{"compound": "Rb2SrZn2Se3S", "space_group": "Cm", "method": "revTPSS", "remark": "doubtful: it includes the strain energy of another functional's geometry", "energy of mixing ΔE_mix (reference states: Rb₂SrZn₂S₄ and Rb₂SrZn₂Se₄, both in space group C2/m) [meV per atom]": 8.520}